[the study of a defect (r²SCAN+rVV10, against HSE06's band edges)] Rb-Na-Bi compound RbNa2Bi (Pmmn), Ni_i: defect formation energy E_f (E_F at midgap, most favorable chemical potentials) = 1.57 eV, energy to form the interstitial from its elemental reservoir at a mid-gap Fermi level = 1.57 eV
[the study of a defect (r²SCAN, against HSE06's band edges)] 3C-SiC, Mn_Si: defect formation energy E_f (E_F at midgap, most favorable chemical potentials) = 2.09 eV
[the study of a defect (r²SCAN+rVV10, against HSE06's band edges)] Al2BiP (I-42d), Ge on P's site: defect formation energy E_f (E_F at midgap, most favorable chemical potentials) = 0.35 eV
[the study of a defect (r²SCAN+rVV10, against HSE06's band edges)] magnesium cadmium zinc selenide MgCdZn2Se4 (I-42m), As_i: defect formation energy E_f (E_F at midgap, most favorable chemical potentials) = 2.87 eV, energy to form the interstitial from its elemental reservoir at a mid-gap Fermi level = 2.87 eV